Computed values

At the PBE+D3(BJ) level, a neutral Br antisite on the Pb site (next to 3 Br and 3 I) in ordered PbBr0.5I1.5 in P3m1 (24-atom cell) (remark: doubtful: the moment doesn't fit the electron count, so bands are partly filled on this k-mesh) shows a cell spin magnetic moment of 0.858 μB and a largest local spin magnetic moment μ_spin of 0.181 μB. According to r²SCAN, a neutral Y-on-Ta antisite in M'-YTaO4 in P2/c (24-atom cell) has a cell spin magnetic moment of 2 μB and a largest local spin magnetic moment μ_spin of 0.527 μB. At the PBE+D3(BJ) level, a Pb atom occupying a Ga lattice site in indium gallium aluminum nitride (InGaAlN3) in P3m1 (1 in 4) (remark: doubtful) shows a cell spin magnetic moment of 0.123 μB and a largest local spin magnetic moment μ_spin of 0.019 μB. According to PBE0, Ta substituting for Sn (site 2 of 4) in Sn4S5Se3 in P3m1 (8.33% Ta) (remark: doubtful) has a cell spin magnetic moment of 0.500 μB and a largest local spin magnetic moment μ_spin of 0.199 μB. According to GGA-PBEsol, a neutral S antisite on the Sn site in cobalt indium tin sulfide (Co3InSnS2) in R-3m (28-atom cell) (remark: doubtful: the moment doesn't fit the electron count, so bands are partly filled on this k-mesh) has a cell spin magnetic moment of 1.823 μB and a largest local spin magnetic moment μ_spin of 0.212 μB. According to SCAN, a P atom occupying a S lattice site in O3-type NaCrS2 (25% P) (remark: doubtful: the moment doesn't fit the electron count, so bands are partly filled on this k-mesh) has a cell spin magnetic moment of 5.623 μB and a largest local spin magnetic moment μ_spin of 2.979 μB. At the GGA-PBE level, neutral interstitial Li in zinc chromium oxide (ZnCr2O4) in I41/amd (28-atom cell) (remark: doubtful) shows a cell spin magnetic moment of 0.034 μB and a largest local spin magnetic moment μ_spin of 2.430 μB. At the GGA-PBEsol level, neutral interstitial F in rutile SnO2 in P42/mnm (24-atom cell) shows a cell spin magnetic moment of 1 μB and a largest local spin magnetic moment μ_spin of 0.323 μB. At the GGA-PBE level, an In atom occupying a Zr lattice site in BaSrHfZrO6 in P4/mmm (1 in 4) (remark: doubtful) shows a cell spin magnetic moment of 0.390 μB and a largest local spin magnetic moment μ_spin of 0.033 μB. According to mBJ, a N atom occupying an O lattice site in tetragonal HfO2 (1 in 16) has a cell spin magnetic moment of 1 μB and a largest local spin magnetic moment μ_spin of 0.556 μB. At the WC level, a C atom occupying a N lattice site (site 2 of 8) in GeSi2N4 in Pm (12.5% C) (remark: doubtful) shows a cell spin magnetic moment of 0.107 μB and a largest local spin magnetic moment μ_spin of 0.029 μB. According to GGA-PBE, a Bi atom occupying a Mg lattice site (site 3 of 3) in magnesium cadmium zinc oxide (Mg3CdZn2O6) in P3m1 (1 in 9) (remark: doubtful) has a cell spin magnetic moment of 0.125 μB and a largest local spin magnetic moment μ_spin of 0.013 μB. According to mBJ, a vanadium atom occupying a Sn lattice site (site 2 of 3) in hafnium tin oxide (HfSn3O8) in Pmmm (1 in 6) has a cell spin magnetic moment of 1 μB and a largest local spin magnetic moment μ_spin of 0.887 μB. According to GGA-PBE, a Ga atom occupying a Ge lattice site (site 2 of 2) in MgZnGe2O6 in R3 (25% Ga) has a cell spin magnetic moment of 0.998 μB and a largest local spin magnetic moment μ_spin of 0.138 μB. According to rev-vdW-DF2, a P atom occupying a Te lattice site in MoSeTe in P63mc (1 in 8) (remark: doubtful: the moment doesn't fit the electron count, so bands are partly filled on this k-mesh) has a cell spin magnetic moment of 0.665 μB and a largest local spin magnetic moment μ_spin of 0.095 μB. At the r²SCAN+D3(BJ) level, a Ge atom occupying a Ga lattice site (next to 1 Ga and 3 S) in GaAlSeS in P3m1 (1 in 8) (remark: doubtful: the moment doesn't fit the electron count, so bands are partly filled on this k-mesh) shows a cell spin magnetic moment of 0.556 μB and a largest local spin magnetic moment μ_spin of 0.108 μB.